We ran RPBE ΔSCF on r2SCAN+rVV10 geometries on a surface Ti atom (bonded to H and 8 Si, and to C of the adsorbate; 0.1 Å above the adsorbate-free surface's top heavy atom) beside intact adsorbed InMe3 on clean C54 TiSi₂(001) surface (areal coverage of 0.64 per square nanometer) (remark: its lab check passed, but had no case like this; the thin slab distorts; the surface is metastable, as it has a lower form; at best metastable, as a reacted form is lower) and found that its XPS chemical shift of Ti 2p3/2 from the substrate component is 0.72 eV.
We ran r2SCAN ΔSCF on r2SCAN+rVV10 geometries on a surface Ti atom (bonded to 5 N, and to F of the adsorbate; level with the adsorbate-free surface's top heavy atom; Ti-N 2.08 to 2.18 Å, Ti-adsorbate F 2.07 Å; one of 2 alike) beside intact adsorbed WF6 on clean TiN(100) surface (areal coverage of 0.86 per square nanometer) (remark: its lab check passed, but had no case like this) and found that its XPS chemical shift of Ti 2p3/2 from the substrate component is 0.13 eV, its Ti 2p3/2 XPS shift due to initial-state effects, measured from the substrate's own peak is 0.10 eV and its relaxation contribution to the Ti 2p3/2 chemical shift with respect to the substrate peak is 0.03 eV.